Simulation summary

trigonal Sn3S2Se4 [P3m1, No. 156] by optB88-vdW → harmonic mean of the directional hole effective masses 0.597 m0